Relaxed structures from a DFT study of a Si vacancy near the interface of Al2O3 on Si(001)

They can include metastable forms and reference structures, such as a clean host or a free molecule. Learned potentials proposed many of the starting structures, and made any amorphous part.

A periodic cell (Al108H8O186Si207, charge -1, net moment 1 μB), relaxed in HSE06:
509
Lattice="10.8885 10.8885 0 -10.8885 10.8885 0 0.0498 0.3116 31.9149" pbc="T T T"
O -1.145 1.692 -0.003
O 1.43 4.254 0.092
O 3.994 7.097 0.115
O -6.767 7.219 0.149
Si 0.218 5.311 0.54
Si 5.065 5.926 0.528
Si -5.722 6.017 0.539
Si 6.015 10.407 0.514
Si -4.701 10.727 0.524
Si 2.779 14.125 0.51
Si -2.519 2.591 0.56
Si -0.132 11.552 0.573
Si -0.207 0.458 0.709
Si 2.536 3.203 0.744
Si 3.011 8.268 0.711
Si -7.719 8.409 0.741
Si 7.74 8.749 0.698
Si -3.091 8.951 0.686
Si 1.34 7.009 1.813
Si -4.039 7.105 1.825
Si 6.871 12.233 1.844
Si -1.347 4.2 1.888
Si 6.755 6.963 1.852
Si 9.487 9.714 1.922
Si -1.36 9.934 1.887
Si 1.491 12.598 1.856
Si 1.56 18.045 1.934
Si 1.403 1.572 2
Si 4.065 4.38 2.021
Si 4.286 9.691 1.995
Si -6.452 9.882 2.002
Si 4.163 15.288 1.953
Si -3.861 12.569 2.067
Si -2.107 14.366 2.159
Si 0.021 8.436 3.149
Si 5.538 13.772 3.147
Si -2.683 5.672 3.159
Si 2.83 11.131 3.182
Si -2.822 16.39 3.181
Si 0.023 19.224 3.214
Si -0.022 2.892 3.344
Si 2.662 5.71 3.328
Si -8.062 11.072 3.264
Si -0.081 13.712 3.259
Si -5.467 13.8 3.291
Si 2.721 16.541 3.304
Si -5.351 8.339 3.363
Si 5.51 8.282 3.38
Si 8.196 11.047 3.37
Si -2.696 11.086 3.447
Si -4.022 4.273 4.535
Si -1.328 7.043 4.545
Si 1.426 9.752 4.535
Si -1.366 17.787 4.512
Si -9.486 9.7 4.583
Si 4.156 12.47 4.574
Si 1.302 15.15 4.573
Si -1.341 1.531 4.703
Si 1.353 4.286 4.66
Si -6.782 6.991 4.654
Si 4.073 6.994 4.696
Si -4.026 9.667 4.741
Si 6.86 9.656 4.704
Si -6.803 12.453 4.67
Si -4.141 15.161 4.679
Si -1.294 12.393 4.761
Si -5.393 5.602 5.945
Si 2.729 13.794 5.916
Si 0.059 0.161 5.987
Si -2.704 2.94 5.985
Si 2.718 2.917 6.015
Si 5.419 5.622 6.044
Si 0.003 5.677 5.97
Si -2.65 8.313 6.034
Si -8.144 8.354 5.983
Si 2.732 8.399 5.98
Si 0.089 11.023 6.019
Si -5.42 11.078 6.016
Si 5.476 11.082 5.979
Si -2.708 13.811 6.006
Si 0 16.51 5.963
Si -2.659 19.157 5.979
Si -1.336 4.293 7.34
Si -4.043 6.946 7.346
Si 1.387 7.014 7.34
Si 4.108 9.727 7.346
Si 9.588 9.668 7.317
Si 1.424 12.423 7.342
Si 6.837 12.443 7.34
Si 4.105 15.145 7.284
Si 1.383 17.869 7.325
Si 1.381 1.531 7.367
Si 4.083 4.254 7.379
Si 6.833 6.965 7.362
Si -6.788 9.704 7.355
Si -1.285 9.683 7.367
Si -4.048 12.433 7.371
Si -1.341 15.161 7.355
Si 0.011 2.904 8.704
Si -2.688 5.616 8.727
Si 2.744 5.635 8.709
Si -5.41 8.329 8.693
Si 0.048 8.345 8.735
Si 5.476 8.352 8.7
Si -8.147 11.052 8.719
Si -2.659 11.056 8.702
Si 2.758 11.064 8.722
Si 8.223 11.052 8.669
Si -5.424 13.796 8.714
Si 0.03 13.775 8.692
Si 5.453 13.802 8.676
Si -2.69 16.508 8.725
Si 2.767 16.499 8.669
Si 0.044 19.231 8.701
Si 1.385 4.261 10.049
Si -4.023 9.685 10.044
Si 6.865 9.702 10.042
Si -6.774 12.416 10.045
Si 4.123 12.429 10.04
Si 1.402 15.141 10.029
Si -1.334 1.524 10.077
Si -4.058 4.246 10.055
Si -6.761 6.956 10.057
Si -1.326 6.998 10.066
Si 4.13 6.973 10.071
Si -9.505 9.691 10.087
Si 1.396 9.703 10.097
Si -1.317 12.416 10.09
Si -4.047 15.141 10.071
Si -1.326 17.894 10.053
Si -2.729 2.873 11.431
Si 2.74 2.871 11.389
Si -5.361 5.627 11.436
Si 0.034 5.634 11.39
Si 5.53 5.636 11.441
Si -8.132 8.31 11.413
Si -2.679 8.339 11.448
Si 2.76 8.322 11.428
Si 8.209 8.346 11.439
Si -5.37 11.082 11.368
Si 5.522 11.094 11.369
Si -2.715 13.768 11.438
Si 2.741 13.758 11.39
Si 0.043 16.523 11.365
Si 0.02 0.159 11.466
Si 0.029 11.049 11.48
Si -1.362 4.3 12.703
Si -6.708 9.698 12.667
Si 4.186 9.71 12.674
Si -6.726 15.086 12.692
Si 4.16 15.083 12.693
Si -1.348 15.198 12.699
Si 1.399 1.533 12.803
Si -3.99 6.975 12.85
Si 1.382 6.954 12.786
Si 9.52 9.703 12.848
Si -4.06 12.393 12.832
Si 1.405 12.424 12.815
Si 6.826 12.393 12.839
Si 1.38 17.84 12.776
Si -1.363 9.699 12.852
Si -3.986 17.873 12.851
Si -0.055 2.952 14.049
Si 2.826 5.535 14.007
Si 2.819 16.423 14.003
Si -5.365 8.431 14.098
Si 5.527 8.44 14.103
Si -8.031 11.006 14.052
Si 2.862 11.008 14.069
Si -0.051 13.847 14.053
Si -2.616 5.579 14.226
Si -0.008 8.292 14.17
Si -5.436 13.774 14.169
Si 5.445 13.77 14.17
Si -2.61 16.474 14.22
Si -0.01 19.181 14.158
Si -2.739 11.053 14.267
Si 8.147 11.052 14.272
Si 1.443 4.195 15.346
Si -6.736 6.976 15.255
Si 4.161 6.979 15.26
Si -9.441 9.68 15.354
Si 1.452 9.676 15.368
Si 1.441 15.09 15.353
Si -1.39 1.664 15.512
Si -6.787 12.377 15.548
Si -1.391 12.555 15.51
Si -4.044 15.1 15.533
Si 6.836 15.091 15.53
Si 4.105 12.38 15.564
Si -1.285 6.947 15.677
Si -4.115 9.695 15.699
Si 6.772 9.698 15.712
Si -1.285 17.841 15.671
Si 0.465 0.608 16.394
Si 0.467 11.502 16.391
Si 2.152 2.29 16.552
Si -5.194 5.909 16.637
Si 5.708 5.921 16.646
Si 2.682 8.133 16.623
Si 2.153 13.187 16.56
Si 2.679 19.032 16.609
Si 0.524 5.801 16.75
Si 0.523 16.704 16.75
Si -2.912 8.11 17.013
Si -2.926 13.619 17.043
Si 7.963 13.619 17.038
Si -2.899 19.005 17.018
O 1.572 7.016 17.144
Si -5.285 11.327 17.075
Si 5.607 11.334 17.096
O 1.569 17.92 17.13
O -4.037 6.923 17.253
O -4.028 17.82 17.284
O -3.919 12.278 17.493
O 6.984 12.274 17.505
H 0.161 0.322 17.826
H 4.924 5.367 17.766
O -7.296 8.715 17.794
O 3.601 8.698 17.809
H 0.15 11.217 17.819
H 4.924 16.248 17.769
O 2.162 2.353 18.215
O 0.451 5.028 18.191
O 2.16 13.255 18.219
O 0.448 15.942 18.195
O -2.376 8.748 18.387
O 8.553 8.77 18.373
O -2.583 3.352 18.459
O -2.586 14.219 18.475
O -5.679 11.255 18.707
O 5.213 11.27 18.728
Al 1.073 3.611 19.254
O -9.394 10.022 19.289
O 1.478 10.033 19.277
Al -9.264 11.728 19.284
Al 1.611 11.741 19.274
Al 1.026 14.516 19.256
Al -7.15 8.246 19.447
Al -3.86 11.764 19.396
Al 7.05 11.768 19.411
Al 3.743 8.255 19.468
O 2.512 4.659 19.594
O -5.452 7.593 19.6
O 5.437 7.588 19.65
O -2.106 11.471 19.588
O 8.807 11.492 19.614
O 2.463 15.534 19.646
O 0.374 2.03 19.734
Al 1.166 6.038 19.729
O 0.339 12.928 19.691
O -2.989 5.602 19.845
O -5.454 15.587 19.813
O 5.362 15.582 19.827
Al 1.154 16.929 19.765
Al -2.254 9.62 19.931
Al 8.68 9.613 19.932
O -2.94 16.471 19.875
O 2.246 7.468 19.988
O 2.255 18.347 19.99
Al -3.227 3.76 20.138
Al -4.655 6.123 20.053
O -0.204 7.189 20.058
Al -4.595 17.025 20.072
O -0.185 18.1 20.108
Al -3.232 14.639 20.157
Al 0.851 8.767 20.336
O 6.942 10.143 20.284
O -3.993 10.155 20.307
O -4.296 13.165 20.309
O 6.594 13.186 20.298
Al -6.424 11.074 20.396
Al 4.457 11.117 20.418
Al 0.871 19.662 20.372
O -7.958 11.933 20.473
O 2.904 11.946 20.485
O 0.199 15.578 20.547
Al 3.926 4.42 20.564
O 0.285 4.673 20.553
Al -1.061 12.453 20.627
Al 3.878 15.292 20.612
Al -1.041 1.575 20.662
Al -1.784 6.637 20.669
O -6.598 9.384 20.681
O 4.303 9.417 20.679
Al -1.726 17.465 20.734
O -0.728 9.59 20.798
O -0.696 20.529 20.828
Al -4.862 8.693 20.968
Al 6.041 8.731 20.955
O -1.799 3.127 21.139
O -2.825 8.099 21.077
O -2.773 18.965 21.074
O -1.815 13.972 21.17
O -6.719 13.914 21.605
O 4.134 13.889 21.652
O -4.782 6.599 21.791
O 6.166 6.556 21.817
O -5.669 11.604 21.917
O 5.292 11.601 21.909
O 3.444 5.479 22
O -0.297 11.77 22.035
Al -8.018 12.776 22.035
Al 2.755 12.811 22.031
O 6.954 14.937 22.033
O 3.413 16.366 22.032
O -0.312 0.923 22.124
Al -0.453 4.49 22.115
O 1.373 9.158 22.096
Al -5.02 13.364 22.064
Al 5.875 13.377 22.072
O -3.941 14.907 22.065
O 1.392 20.056 22.125
O -1.802 5.712 22.201
Al -0.393 15.262 22.167
O 1.581 3.116 22.338
O 1.502 14.049 22.32
O -1.779 16.52 22.258
Al -0.248 9.99 22.507
Al -0.224 20.889 22.554
O -4.693 9.112 22.733
O 6.272 9.129 22.712
Al 4.705 6.418 22.763
Al 4.663 17.331 22.77
Al -2.529 3.122 22.943
Al -2.692 8.41 22.892
Al -4.239 10.902 22.912
Al 6.742 10.919 22.906
O -3.529 12.529 22.917
O 7.431 12.543 22.871
Al -2.651 19.299 22.88
Al 2.198 4.645 22.96
O 0.747 5.617 23.015
Al -2.548 13.973 22.974
Al 2.199 15.511 23.021
Al -3.672 5.556 23.102
Al -3.627 16.428 23.109
O 0.741 16.464 23.074
O 4.035 7.926 23.218
O -0.897 8.279 23.188
O -2.556 10.183 23.223
O -0.87 19.128 23.168
O -6.914 7.923 23.289
O 8.422 10.183 23.278
O -8.73 11.793 23.285
O 2.1 11.764 23.26
Al 0.503 1.915 23.428
O -0.776 3.23 23.393
Al 2.471 8.718 23.359
Al 2.417 19.606 23.441
Al 0.388 12.596 23.545
O -0.808 13.991 23.456
Al 0.037 6.976 23.942
O -3.251 7.127 23.967
O -5.636 13.564 23.962
O 5.394 13.631 23.968
O -5.38 16.402 24.006
O 5.505 16.426 23.982
Al 0.03 17.837 23.977
O -3.219 18.018 23.959
Al 5.02 9.174 24.234
O -0.169 10.783 24.229
O -2.902 4.337 24.284
Al -5.936 9.15 24.291
O -2.902 15.205 24.321
O -0.023 21.54 24.305
O 2.982 4.12 24.429
O 3.031 14.938 24.432
O 1.512 7.805 24.547
O -5.172 10.791 24.496
O 5.823 10.805 24.484
O 3.268 9.769 24.573
O 1.473 18.685 24.623
O -7.706 9.768 24.673
Al -6.14 15.044 24.71
Al 4.783 15.072 24.742
Al -1.782 10.441 24.806
Al 9.213 10.418 24.875
Al -8.875 11.256 25.028
Al 2.218 11.279 25.009
Al -5.906 12.246 25.064
Al 5.152 12.294 25.052
O 0.987 2.057 25.233
O -0.598 6.104 25.337
O 1.064 12.858 25.296
O -0.604 17.028 25.39
O 3.503 12.385 25.509
Al -2.002 5.042 25.583
Al 7.403 7.666 25.643
O 5.711 8.275 25.622
Al -1.987 15.954 25.593
Al -3.522 7.653 25.669
O -5.222 8.262 25.679
O -2.36 9.016 25.666
O 8.584 9.004 25.73
O -7.534 12.399 25.651
Al 2.307 3.092 25.826
Al 2.343 13.968 25.866
O -2.359 11.465 26.128
Al 2.01 8.344 26.193
O 8.608 11.453 26.204
Al 1.946 19.24 26.278
O -3.151 6.065 26.438
O 1.529 10.125 26.374
O -3.139 16.984 26.433
O -9.456 10.152 26.483
O -5.1 12.805 26.548
O -6.391 15.164 26.485
O 4.56 15.274 26.505
O 1.835 15.75 26.503
O 1.865 4.833 26.591
O 5.903 12.873 26.559
O 3.483 7.377 26.74
O -1.012 4.186 26.805
O -0.977 15.111 26.806
Al 0.289 5.677 26.911
O 3.425 18.259 26.852
Al 0.33 16.54 26.974
Al 3.423 5.644 27.069
Al -3.595 12.173 27.1
Al 3.324 16.48 27.137
O 0.81 7.444 27.159
Al 7.375 12.208 27.179
Al -2.634 9.71 27.34
O 0.738 18.349 27.257
Al 5.2 8.084 27.408
Al 8.239 9.699 27.389
Al -5.743 8.056 27.462
O 2.935 13.626 27.552
O -3.598 8.246 27.651
O 7.219 8.249 27.657
Al 0.501 10.778 27.67
O -8.152 13.694 27.72
Al -6.194 13.678 27.684
Al 4.766 13.745 27.683
Al -1.209 13.722 27.804
Al 0.397 21.678 27.783
O -0.904 9.671 27.868
Al -1.206 2.94 27.994
O -2.936 13.46 28.031
O -0.956 20.544 28.029
O 5.636 6.489 28.246
Al -3.259 6.554 28.168
O -3.823 10.835 28.195
O 7.073 10.84 28.217
O -0.224 12.309 28.177
O 7.977 13.49 28.182
Al -3.309 17.439 28.158
O -0.258 1.48 28.337
O -5.19 6.527 28.303
Al -0.226 8.094 28.449
O 4.704 9.387 28.385
O -1.432 6.857 28.534
O -6.144 9.358 28.494
Al -0.272 18.943 28.596
O 0.523 5.178 28.678
O -1.558 17.788 28.739
Al 1.917 4.138 28.814
O 3.339 5.205 28.837
O -6.475 12.166 28.79
O 4.508 12.22 28.834
O 1.847 10.959 28.894
Al 2.766 12.47 28.854
O 3.321 16.133 28.92
O 0.528 16.241 28.868
O -9.116 10.884 28.972
Al -8.198 12.364 28.959
O -5.305 14.565 28.967
O 5.633 14.661 28.976
Al 5.468 10.718 29.135
O -2.994 15.98 29.113
Al -5.39 10.729 29.172
O -2.893 5.187 29.281
Al 5.027 5.325 29.413
O -0.946 14.29 29.425
Al -3.593 14.393 29.427
Al 5.023 16.275 29.444
Al 7.309 14.496 29.529
Al -1.058 5.379 29.615
Al -1.183 16.166 29.564
O -0.972 3.475 29.68
Al 1.861 15.429 29.727
O 0.629 8.598 29.8
O 1.704 13.575 29.794
O 1.659 2.662 29.885
Al 0.058 12.917 29.973
O 0.55 19.421 29.989
Al -0.022 2.05 30.18
Al 1.421 9.968 30.334
Al -9.506 9.915 30.429
O 5.762 10.835 30.854
O -5.047 11.077 30.868
O 0.346 11.308 30.956
O -5.4 16.432 31.042
O -10.509 11.309 31.067
O -3.154 14.037 31.058
O 5.55 16.508 31.053
O -0.591 6.001 31.162
H 8.229 8.684 31.238
H -2.646 8.898 31.208
O 7.549 14.053 31.164
O -1.214 15.985 31.302
O 2.115 15.529 31.449
O 2.589 9.634 31.511
O -8.227 9.697 31.511
H -7.499 13.772 31.579
O -0.751 13.224 31.688
H 3.703 13.488 31.66
Si -1.831 14.595 31.819
